At the r²SCAN+U level, CoFe3O6 (Cm) shows an energy above the convex hull of competing phases of 62 meV/atom.
According to r²SCAN+rVV10, AuInTe2 (Ibam) has an energy above the convex hull of competing phases of 7 meV/atom.
According to r2SCAN, Be3Ni7Zn2 (P4/mmm) has an energy above the convex hull of competing phases of 22 meV/atom and a N(E_F) of 0.48 per eV per atom.
According to r2SCAN, La4O8S2 (C2) has an energy above the convex hull of competing phases of 53 meV/atom.